DFT results

At the r2SCAN level, the (310) surface of Ti5N2 (C2/c, #15) shows a WF of 3.66 eV.
At the r2SCAN level, the (110) surface of Zr4TiSiSb2 (I4/mcm, #140) shows a WF of 3.98 eV.
According to r2SCAN, the (10-10) surface of Ca2Pd4As3 (P-62m, #189) has a WF of 3.56 eV.
According to PBEsol, the (101) surface of Sc5S7 (C2/m, #12) has a WF of 4.52 eV.